r2SCAN + spin-orbit coupling gives Rb2CdP2O7 in P21/c a valence spin splitting of 0.00 meV, a valence spin splitting coefficient α of 0.00 eV Å, a conduction spin splitting of 0.00 meV and a conduction spin splitting coefficient α of 0.00 eV Å. r2SCAN + spin-orbit coupling predicts that tetragonal NaCaYCdF8 in I-4m2 has a valence spin splitting of 0.00 meV and a conduction spin splitting of 0.00 meV. r2SCAN + spin-orbit coupling predicts that monoclinic Na3RhF6 in P2_1/c has a valence spin splitting of 0.00 meV, a valence spin splitting coefficient α of 0.00 eV Å, a conduction spin splitting of 0.00 meV and a conduction spin splitting coefficient α of 0.00 eV Å. r2SCAN + spin-orbit coupling gives orthorhombic Sc2SeSBr2 in Pmm2 a valence spin splitting of 0.00 meV, a valence spin splitting coefficient α of 0.09 eV Å, a conduction spin splitting of 0.00 meV and a conduction spin splitting coefficient α of 0.05 eV Å.